Computed values

Crystal; Space group; Case; Functional; Result; expt.
SrInBi2; P4/mmm; -; r2SCAN+rVV10; "density 8.41 g/cm³; energy above competing phases 56 meV/atom; cohesive energy 2.94 eV/atom; states at Fermi level 0.37 per eV per atom"; -
Dy2FeAsO7; Imma; -; r2SCAN+U; "density 7.54 g/cm³; energy above competing phases 63 meV/atom"; -
Nd-Pt-Ga compound NdPtGa3; I-4m2; -; r2SCAN+rVV10; "density 9.74 g/cm³; energy above competing phases 76 meV/atom; states at Fermi level 0.38 per eV per atom"; -
CoFeTi4S8; P-1; -; r²SCAN; "density 4.01 g/cm³; energy above competing phases 11 meV/atom; cohesive energy 5.03 eV/atom; states at Fermi level 0.40 per eV per atom"; -
Rb3LaSb2O6; P-3m1; -; r²SCAN; "density 4.74 g/cm³; energy above competing phases -57 meV/atom; cohesive energy 4.50 eV/atom"; -
Ho5Si3C; P63/mcm; -; r²SCAN; "density 7.87 g/cm³; energy above competing phases 34 meV/atom; states at Fermi level 0.70 per eV per atom"; -
Ca-Pd-Al compound Ca2Pd4Al3; Cmce; -; r2SCAN+rVV10; "density 6.07 g/cm³; energy above competing phases 11 meV/atom; cohesive energy 4.54 eV/atom; states at Fermi level 0.38 per eV per atom"; -
strontium platinum boride (SrPt6B4); P-3m1; -; r²SCAN; "density 12.49 g/cm³; energy above competing phases 35 meV/atom; cohesive energy 6.00 eV/atom; states at Fermi level 0.27 per eV per atom"; -
ordered Mg0.25Zn0.75O; Cm; -; r²SCAN; "density 5.00 g/cm³; energy above competing phases 25 meV/atom; cohesive energy 4.13 eV/atom"; -
ordered AlSb0.25As0.75; P-43m; -; GGA-PBEsol; "density 3.88 g/cm³; energy above competing phases 26 meV/atom"; -
nickel tin oxide (NiSnO3); R3c; -; r2SCAN+U; "density 6.79 g/cm³; energy above competing phases 22 meV/atom"; -
zinc hafnium vanadium oxide (Zn16Hf15VO48); P1; -; r²SCAN; "density 8.13 g/cm³; energy above competing phases 74 meV/atom; cohesive energy 6.07 eV/atom"; -
Pd-Mn-Al compound Pd2MnAl; I4/mmm; -; GGA-PBEsol; "density 8.65 g/cm³; energy above competing phases 103 meV/atom; states at Fermi level 0.42 per eV per atom"; -
Nd5AsSe5; C2/m; -; r²SCAN; "density 6.20 g/cm³; energy above competing phases 2 meV/atom; states at Fermi level 0.30 per eV per atom"; -
scandium chromium tungsten oxide (Sc11CrW12O48); P2/m; -; r2SCAN+U; "density 6.99 g/cm³; energy above competing phases 1 meV/atom"; -
strontium titanium oxide (Sr2Ti3O8); C2/m; -; r²SCAN; "density 4.29 g/cm³; energy above competing phases 46 meV/atom; cohesive energy 6.47 eV/atom"; -
zinc-blende MgTe; -; -; r2SCAN+rVV10; "density 3.77 g/cm³; energy above competing phases -494 meV/atom; cohesive energy 3.18 eV/atom"; "MgTe (phase not stated): cohesive energy 2.86 eV per atom (heats of formation); MgTe (wurtzite, P63mc): density 3.86 g/cm³ (calculated density)"
α-PbO2-type GeO2; -; -; r²SCAN; "density 6.35 g/cm³; energy above competing phases 36 meV/atom; cohesive energy 4.97 eV/atom"; "GeO2 (phase not stated): density 4.25 g/cm³; GeO2 (rutile, P42/mnm): cohesive energy 340.9 kcal/mol"
actinium tin telluride (Ac5SnTe4); I4/m; -; r²SCAN; "density 7.62 g/cm³; energy above competing phases -1 meV/atom; cohesive energy 4.65 eV/atom; states at Fermi level 0.49 per eV per atom"; -
zinc beryllium telluride (ZnBeTe2); I-42d; -; r²SCAN; "density 5.38 g/cm³; energy above competing phases 7 meV/atom; cohesive energy 2.96 eV/atom"; -
thorium nickel silicide (ThNi3Si2); Imma; -; r²SCAN; "density 8.89 g/cm³; energy above competing phases 123 meV/atom; cohesive energy 5.51 eV/atom; states at Fermi level 0.62 per eV per atom"; -
mercury cadmium tin oxide (Hg8Cd7SnO16); C2/m; -; HSE06; "density 8.72 g/cm³; energy above competing phases 44 meV/atom"; -
uranium germanide (UGe3); Pm-3m; no spin; r²SCAN; "density 10.35 g/cm³; cohesive energy 4.54 eV/atom; states at Fermi level 0.803 per eV per atom"; UGe3 (Cu3Au type, Pm-3m): density 10.245 g/cm³ (X-ray)
Hf5Zn3; P4/mmm; -; r2SCAN+rVV10; "density 12.00 g/cm³; energy above competing phases 2 meV/atom; cohesive energy 5.02 eV/atom; states at Fermi level 0.57 per eV per atom"; -